First-principles data

| crystal | system | method | remark | result |
|---|---|---|---|---|
| TiBr3(a) → TiBr2(a) + Br(a) on the Al-terminated (110) face of Al3Ti | - | RPBE//rev-vdW-DF2 | this method puts whole depositions too far uphill; the program warned about an electronic state | energy change of the surface reaction, each species adsorbed on its own 0.09 eV |
| SiH3F* -> SiH2F* + H* on PtSi(011) with Si termination, in the b < a < c setting | - | rev-vdW-DF2 | not checked against measurements | energy change of the surface reaction, each species adsorbed on its own -1.27 eV |
| bare (100) face of TiN | reaction SiH2I2 → SiH2I* + I* at a full inhibitor layer of butanethiol (bound by BuSH → C4H9S* + ½ H2; 5.6 per nm²), less one molecule per cell,, 1.78 nm² cell | rev-vdW-DF2//r2SCAN+rVV10 | not checked against measurements; the reference layer relaxed to a lower form | energy change of reaction from isolated reactants to adsorbed products -0.39 eV |
| bare Ru(0001) slab | reaction Ti(NMe2)4 → Ti(NMe2)3* + NMe2* (Ti(NMe2)4 = tetrakis(dimethylamido)titanium), 1.01 nm² cell | r2SCAN+rVV10 | not checked against measurements | energy change of reaction from isolated reactants to adsorbed products -3.32 eV |
| reaction MoO2(CH3C(O)CC(CH3)O)(acac)* → MoO2(acac)* + CH3C(O)CC(CH3)O* on Mo(110) | acac: acetylacetonate | r2SCAN+rVV10//rev-vdW-DF2 | this method puts whole depositions too far uphill; close to its periodic image, so may depend on the cell's size | energy change of the surface reaction, each species adsorbed on its own -0.88 eV |
| bare W(110) | reaction Si2Cl6 → Si2Cl6* (between the inhibitors) at a full inhibitor layer of (dimethylamino)trimethylsilane (bound by SiMe3(NMe2) → SiC5H14N* + ½ H2; 2.0 per nm²), 1.48 nm² cell | r2SCAN+rVV10 | not checked against measurements; other bonds change too; the inhibitors move aside, over an unknown barrier | energy change of reaction from isolated reactants to adsorbed products -1.87 eV |
| amorphous Hf2Si2O5N2 network | reaction Hf-N + H2O → Hf-OH + H-N of one molecule with one Hf-N bond, at one 2.12 Å bond picked as typical, with the attacked Hf bonded to 3 O and 2 N, and the leaving N to 1 Si and 2 Hf at angles of 99° and 135° to the bond | PBE0-D3(BJ) on r2SCAN+rVV10 geometries | the same calculation in r2SCAN+rVV10 missed its lab check on reaction energies; a learned potential made the glass; other bonds change too; the search is unsure in glasses with a metal; the attacked bond doesn't fully break | reaction energy relative to the gas-phase molecule and the pristine glass (negative = exothermic) 0.28 eV |
| amorphous SiO_x network with stoichiometry x = 1.75 (represented by Si40O70) | reaction Si-Si + HF → Si-F + H-Si of one molecule with one Si-Si bond, lowest found in a search over such bonds | PBE0-D3(BJ) on r2SCAN+rVV10 geometries | the same calculation in r2SCAN+rVV10 missed its lab check on reaction energies; the glass is a bond-switching model | reaction energy relative to the gas-phase molecule and the pristine glass (negative = exothermic) -1.74 eV |
| CHCHCCHCH* + O* → CHCHCCHC* + OH* on Ni(111) | - | r2SCAN+rVV10//rev-vdW-DF2 | not checked against measurements | energy change of the surface reaction, each species adsorbed on its own 0.17 eV |
| clean (001) surface of silicon with 2×1 periodicity | reaction SiH2Cl2(g) → SiHCl2* + H* (dissociative adsorption) at neighbouring atoms of two dimers in one row (bare Si and bare Si), 2.36 nm² cell | RPBE//r2SCAN+rVV10 | not checked against measurements; the path was followed in a higher electronic state | E_rxn (product vs. separated reactants) -1.33 eV |
| hydrogenated amorphous silicon carbonitride (SiCN:H) with 21% H (modelled as Si46N32C26H28) | reaction Si-C + NH3 → Si-NH2 + H-C of one molecule with one Si-C bond, at one 1.96 Å bond picked for a low transition state, with the attacked Si bonded to 1 H and 3 C, and the leaving C to 4 Si at angles of 87°, 99° and 117° to the bond | r2SCAN on r2SCAN+rVV10 geometries | the same calculation in r2SCAN+rVV10 missed its lab check on reaction energies; the glass is a bond-switching model; this glass's gap and easiest reactions may be those of defects | reaction energy relative to the gas-phase molecule and the pristine glass (negative = exothermic) -0.43 eV |
| amorphous SiO2 with 4.1 OH/nm² | reaction O-H* + O-Hf(MeCp)2(OMe)* → (O)2Hf(MeCp)2* + MeOH (later ligand exchange; following O-H* + Hf(MeCp)2Me(OMe) → O-Hf(MeCp)2(OMe)* + CH4; the grafted Hf is bonded to one O of the surface), 1.45 nm² cell | r2SCAN+rVV10 | not checked against measurements; one patch of a glass that a learned potential made | E_rxn to fully separated products 1.04 eV; best-site reaction energy, products separated 0.74 eV; pre-desorption reaction energy (to adsorbed products) 0.59 eV; desorption energy of the volatile product 0.45 eV |
| bond scission of adsorbed CHCHCHCCHCHC that gives CCHCHCCHCHC* and H* on rhodium (211) | - | rev-vdW-DF2 | not checked against measurements | energy change of the surface reaction, each species adsorbed on its own -0.55 eV |
| Ta(NH2)F4* → Ta(NH)F4* + H* on the N-terminated ε-TaN(10-11) surface | - | r2SCAN+rVV10//rev-vdW-DF2 | this method puts whole depositions too far uphill | energy change of the surface reaction, each species adsorbed on its own -1.00 eV |
| amorphous Si3N4, surface groups: 4.3 NH2/nm² + 4.3 NH/nm² | reaction N-H* + Mo(NtBu)2(NMe2)2 → N-Mo(NtBu)2(NMe2)* + HNMe2 (Mo(NtBu)2(NMe2)2 = bis(tert-butylimido)bis(dimethylamido)molybdenum) at a full inhibitor layer of acetic acid (bound by AcOH + NH2* → C2H3O2* + NH3; 4.3 per nm²), less one molecule per cell,, 1.16 nm² cell | optB88-vdW//r2SCAN+rVV10 | not checked against measurements; its edge-sharing tetrahedra may be unusually reactive; one patch of a glass that a learned potential made; the slab has a lower form | energy change of reaction from isolated reactants to adsorbed products 0.08 eV |
| the reaction CH3CH2CH2C* → CH3CH2CHC* + H* on Ru/Si-terminated CsCl-type RuSi(110) | - | optB88-vdW//rev-vdW-DF2 | not checked against measurements | energy change of the surface reaction, each species adsorbed on its own -0.04 eV |
| clean strained-Si (001) surface (2×1, −1.5% in-plane strain) | reaction Al (adatom) + Si (top layer) → Al (top layer) + Si (adatom) (an adatom's exchange into the top layer), 2.29 nm² cell | HSE06-D3(BJ)//r2SCAN+rVV10 | not checked against measurements | ΔrE 0.58 eV; reaction energy to the product, at the best site found 0.05 eV |
| reaction TiCpCl3* → Ti(cyclo[CCHCHCHCH])Cl3* + H* on Si-terminated C54-TiSi2(111) | - | rev-vdW-DF2 | this method puts whole depositions too far uphill | energy change of the surface reaction, each species adsorbed on its own -0.15 eV |
| decomposition of adsorbed Mo(NH3)(CO) to adsorbed Mo(CO) and NH3 over the Mo/N-terminated (001) surface of β-Mo2N | - | optB88-vdW//rev-vdW-DF2 | this method puts whole depositions too far uphill; the program warned about an electronic state | energy change of the surface reaction, each species adsorbed on its own 0.16 eV |
| the reaction Ir(CH2CHCHCH2)(Cp)* → Ir(cyclo[CCHCHCHCH])(CH2CHCHCH2)* + H* on Ir(111) | - | RPBE//rev-vdW-DF2 | this method puts whole depositions too far uphill | energy change of the surface reaction, each species adsorbed on its own -1.72 eV |
| amorphous HfO2 with 6.7 OH/nm² | reaction O-[C4H12NSi]* + HfI4 → O-HfI3* + [C4H12NSi]I at a full inhibitor layer of bis(dimethylamino)dimethylsilane (bound by SiMe2(NMe2)2 + H* → SiC4H12N* + C2H7N; 1.7 per nm²), 1.19 nm² cell | r2SCAN+rVV10 | not checked against measurements; one patch of a glass that a learned potential made | energy change of reaction from isolated reactants to adsorbed products -0.31 eV; overall reaction energy, separated reactants to separated products -0.03 eV |
| W native oxide, modeled as a-WO3 with 4.1 OH/nm² | reaction O-H* + Hf(MeCp)2Me(OMe) → O-Hf(MeCp)2Me* + MeOH (Hf(MeCp)2Me(OMe) = methoxo(methyl)bis(methylcyclopentadienyl)hafnium), 1.46 nm² cell | rev-vdW-DF2//r2SCAN+rVV10 | not checked against measurements; one patch of a glass that a learned potential made | energy change of reaction from isolated reactants to adsorbed products -1.23 eV; overall reaction energy, separated reactants to separated products -0.72 eV; ΔE_des (gaseous product) 0.51 eV |
| otherwise clean Si(001)-2×1 with rebonded SB steps | reaction Cl* + H* → HCl(g) (recombinative desorption) at two neighbouring rebonded atoms at a step's foot (Ge-Cl and Ge-H), 4.73 nm² cell | rev-vdW-DF2//r2SCAN+rVV10 | not checked against measurements; a structure isn't fully relaxed; the steps were kept buckled, though a level form with spins is lower in some methods | E_rxn to fully separated products 1.79 eV |
| elementary step SiClI2* → SiI2* + Cl* on the Si-terminated (210) surface of TiSi (cell with b < c < a) | - | RPBE//rev-vdW-DF2 | not checked against measurements; a bond is so stretched that an adsorbate may be little more than its pieces | energy change of the surface reaction, each species adsorbed on its own -0.06 eV |
| the reaction C2H6* → C2H5* + H* on Ni-terminated δ-Ni2Si(100) (axes b < a < c) | - | rev-vdW-DF2 | not checked against measurements | energy change of the surface reaction, each species adsorbed on its own 0.28 eV |
| reaction CH* → C* + H* on Si-terminated MnP-type RhSi(011) (axes b < a < c) | - | optB88-vdW//rev-vdW-DF2 | not checked against measurements | energy change of the surface reaction, each species adsorbed on its own 0.55 eV |
| surface step TaBr5* + AlH3* → AlH3Br* + TaBr4* on the aluminum-terminated (110) face of Al3Ta | - | r2SCAN+rVV10//rev-vdW-DF2 | this method puts whole depositions too far uphill | energy change of the surface reaction, each species adsorbed on its own -0.97 eV |
| the reaction Al(C2H5)3Br* → Al(C2H5)2Br* + C2H5* on Al-terminated γ-TiAl(110) | - | optB88-vdW//rev-vdW-DF2 | this method puts whole depositions too far uphill | energy change of the surface reaction, each species adsorbed on its own -0.35 eV |
| SiI2CH3_ads → SiICH3_ads + I_ads on silicon-terminated tetragonal MoSi2(112) | - | RPBE//rev-vdW-DF2 | not checked against measurements | energy change of the surface reaction, each species adsorbed on its own -0.31 eV |
| AlH(CH2CHCH2)* → AlH* + CH2CHCH2* on Al/Co-terminated CoAl(110) | - | RPBE//rev-vdW-DF2 | this method puts whole depositions too far uphill | energy change of the surface reaction, each species adsorbed on its own -0.18 eV |
| bond-breaking step that turns adsorbed Sc(C2H5)I2 into adsorbed Sc(C2H4)I2 plus hydrogen adatom on Al/Sc-terminated Al3Sc(111) | - | r2SCAN+rVV10//rev-vdW-DF2 | this method puts whole depositions too far uphill | energy change of the surface reaction, each species adsorbed on its own 0.08 eV |
| reaction Al(N(CH3)2)(dmap)* → Al(N(CH3)2)* + dmap* on Al/Ni-terminated NiAl(110) | dmap: 1-dimethylamino-2-propoxide | r2SCAN+rVV10//rev-vdW-DF2 | this method puts whole depositions too far uphill | energy change of the surface reaction, each species adsorbed on its own 1.16 eV |